First-principles data

When the V_N defect in wurtzite gallium nitride (charge +2, spin 1/2, about C3v symmetry, nucleus: Ga with 3 N at 1.88 Å, 3.58 Å from the atom with the most spin) is calculated with r2SCAN on HSE06 geometries (remark: this charge is never the stable one; rough, as it's sensitive to the k-mesh; the isotropic part lacks core polarization; in a test radical the isotropic part was over 25% off the all-electron value), the isotropic hf interaction constant a of ⁶⁹Ga is -8.77 MHz and the axial hyperfine coupling constant b of ⁶⁹Ga (with A∥ = a + 2b) is 18.0 MHz.